Simulation summary

Compound, Case, Method, Remark, "In, Ga and H hyperfine-induced ESR width (SD of the full spectrum about its centre) [mT]", "Residual In, Ga and H hyperfine-induced ESR width without the dominant nucleus (SD of the full spectrum about its centre) [mT]", Participation ratio (PR) of the spin density as a fraction of a roughly 170-atom cell
amorphous InGaZnO4 (cooled at 3 K/ps), "interstitial H (charge 0; as H on metal; nearest metals Zn at 1.8 Å, Ga at 2.7 Å, Zn at 2.8 Å, Ga at 3.1 Å and Ga at 3.2 Å)", r2SCAN, not checked against measurements; a learned potential made the glass; this form is never the stable one in HSE06, 20.9, 3.0, 0.024